Simulation summary

AlGa6InN8 (P1) by MACE-MPA-0 (machine-learned potential) => energy of mixing from InGa3N4 and AlGa3N4 in the Cm structure -0.437 meV/atom